DFT results

Crystal  Space group  Case  Method  Remark  Electronic density of states near the Fermi level (within about 0.4 eV) [states/eV per atom]
BaSc2Pt2  I4/mmm, tetragonal  Zr_Sc center, 1/10 substitution  vdW-DF2  doubtful: the average over energy may be far from the value at the Fermi level itself, and can even change the other way  0.848